Computed values

Ga2O3 (space group Pbcn), (010) surface, 10.0 Å film by r²SCAN -> calculated band gap 1.60 eV [observed: bulk Ga2O3 (β, C2/m): optical gap = 4.55 eV (single crystal, (010) face, UV transmission)]
Y2Co2Ga (space group Cmmm), (100) surface, 7.4 Å film by HSE06 -> calculated band gap 0.00 eV
AlAsIn<sub>3</sub>Sb<sub>3</sub> (space group Pm, monoclinic) by r²SCAN (remark: doubtful: the gap is so narrow that the bands may be crossed or inverted) -> calculated band gap 0.07 eV
Pd3InSn2 (space group Cmcm) by HSE06 -> calculated band gap 0.00 eV
In<sub>2</sub>Te (space group P-3m1, trigonal), (0001)-oriented surface, 5.5 Å thick by MGGAC -> calculated band gap 1.30 eV
half-Heusler VRuSb (space group F-43m), (110) surface, 8.4 Å film by r²SCAN+rVV10 -> calculated band gap 0.15 eV
Sc6Ag5Sn (space group Immm), (001) surface, 7.2 Å film by r²SCAN+D3(BJ) -> calculated band gap 0.00 eV
Y4AgZn (space group P4/mmm), (101) surface, 10.2 Å film by LDA (VWN) -> calculated band gap 0.00 eV
C<sub>3</sub>NbTa<sub>2</sub>W (space group R3m, rhombohedral) by r²SCAN+SOC -> calculated band gap 0.00 eV
Pb<sub>3</sub>SeTe<sub>2</sub> (space group Pmmn, orthorhombic), (010)-oriented surface, 9.5 Å thick by LDA -> calculated band gap 0.75 eV
CGe<sub>2</sub>Si<sub>4</sub>Sn (space group Cm, monoclinic) by HISS -> calculated band gap 0.00 eV
V4WIr5 (space group P4/mmm), (110) surface, 7.7 Å film by HSE06 -> calculated band gap 0.00 eV